compound	symmetry	system	functional	remark	result	observed
tetragonal TiTaNbC₃	I4mm	-	DFT-PBEsol	doubtful: it includes the strain energy of another functional's geometry	formation energy -0.78 eV atom⁻¹	-
rock-salt tantalum carbide	-	-	DFT-PBE	-	calculated E_g 0.00 eV	-
trigonal InAlN₂	P3m1	neutral In antisite on the Al site (In_Al), 36-atom host supercell	HSE06@PBE	-	calculated widest band gap in the vicinity of the Fermi level 1.986 eV; calculated E_LUMO − E_HOMO 1.986 eV	Al0.5In0.5N (alloy, wurtzite, P63mc): optical gap 2.56 eV (film, sputtered on sapphire, degenerate n-type 10^20-10^21 cm-3, Burstein-Moss shifted)
(112̄0) trigonal CoPdNi surface	P3m1	3.9 Å thick film	DFT-PBEsol	-	electron work function 4.70 eV	-
monoclinic Sc₉AlIn₂N₁₂	C2/m	-	HSE03	-	calculated E_g 1.49 eV	-
rhombohedral Sb₂SeTe₂	R3m	freestanding sheet, 1 ML	DFT (LDA)	doubtful	electron affinity 4.39 eV	-
orthorhombic GaAl₄Sb₅	Imm2	-	HSE06@PBE	-	calculated E_g 1.52 eV	Al0.8Ga0.2Sb (alloy, F-43m): band gap 1.49 eV (300 K, cast ingot, p-type 8.6e17 to 2.8e18 cm-3, optical)
monoclinic Zr₂Sn₂S₇Se	Cm	neutral native Se interstitial (Seᵢ), 24-atom cell, chemical potentials of the pure elements	SevenNet-l3i5 (machine-learned potential)	-	formation energy E_f 0.86 eV	-
(010) orthorhombic TiMo surface	Cmmm	9.2 Å thick film	WC	-	density of states within about 0.2 eV of the Fermi energy 1.111 states/eV per atom	-
(110) cubic CoFe surface	Pm3̄m	6.0 Å thick film	DFT-PBEsol	-	surface formation energy 2.64 J/m^2	-
Au2HgSiTe4	I-42m	-	DFT (LDA)	doubtful	G_H 16.95 GPa; aggregate Young's modulus Y (VRH) 46.52 GPa; elastic modulus C11 74.57 GPa; elastic modulus C12 54.80 GPa; elastic modulus C13 54.54 GPa; elastic modulus C33 69.71 GPa	-
monoclinic In₃Ga₃Al₂As₈	Pm	-	DFT-PBE	doubtful: the gap is so narrow that the bands may be inverted	reciprocal of the direction-averaged inverse hole effective mass 0.067 m₀	-